CsTlPaCl6 (space group P-31c)
functional: r2SCAN+rVV10
electron mass m* in the basal (ab) plane: 13 mₑ
electron m* (∥ c): 5.2 mₑ

BaCa2Al2Ge2 (space group Immm)
functional: r2SCAN
orbital-resolved DOS at EF for Ba 5d (eV⁻¹ per Ba atom): 0.57
orbital-resolved DOS at EF for Ca 3d (eV⁻¹ per Ca atom): 0.23
orbital-resolved DOS at EF for Al 3p (eV⁻¹ per Al atom): 0.24
orbital-resolved DOS at EF for Ge 4s (eV⁻¹ per Ge atom): 0.002
orbital-resolved DOS at EF for Ge 4p (eV⁻¹ per Ge atom): 0.17

Ti6Si2S (space group P-62m)
functional: r2SCAN
g(EF): 0.65 per eV per atom

Tm6Co2Ga (space group Immm)
functional: r2SCAN
orbital-resolved DOS at EF for Tm 5d (eV⁻¹ per Tm atom): 0.60
orbital-resolved DOS at EF for Co 3d (eV⁻¹ per Co atom): 0.53
orbital-resolved DOS at EF for Ga 4s (eV⁻¹ per Ga atom): 0.023
orbital-resolved DOS at EF for Ga 4p (eV⁻¹ per Ga atom): 0.24

Y2Pt6B (space group P-3m1)
functional: r2SCAN
plasma energy ħω_p: 3.47 eV
√⟨v_F²⟩: 6.82 ×10⁵ m/s
product of resistivity and mean free path: 29.4 ×10⁻¹⁶ Ω m²
minimum plasma energy ħω_p: 2.53 eV
largest intraband plasma frequency: 4.83 eV
figure of merit ρλ along the optimal transport axis: 15.6 ×10⁻¹⁶ Ω m²

Ni5Pt2 (space group C2/m)
functional: r2SCAN
log-log slope of magnetic moment versus volume: 0.70
bulk modulus under hydrostatic loading: 225 GPa

La2AlCrO6 (space group C2/m)
functional: r2SCAN+U
energy separation to the next valence band of the same spin: 0.19 eV

KAg2MoCl8 (space group P-1)
functional: r2SCAN
average spin moment per Mo atom including induced moments: 1 Bohr magnetons

Ba2HIO6 (space group Cm)
functional: r2SCAN
nearest-neighbour bond length d(H–O): 0.97 Å
nearest-neighbour bond length d(I–O): 1.83 Å
nearest-neighbour bond length d(Ba–O): 2.75 Å

Ni2AuZn3 (space group P4/mmm)
functional: r2SCAN
L*: 78
a* value: 6
b* value: 13
CIELAB chroma C*: 14

Sc4SnGeC2 (space group P-6m2)
functional: r2SCAN
main component Vzz of the EFG tensor at C: 0.47 ×10²¹ V/m²
C quadrupolar asymmetry parameter ηQ: 0.00

RhIr (space group P4/mmm), Ir-193 Mossbauer data
functional: r2SCAN
δIS (Ir, rel. to Ir metal): 0.46 mm/s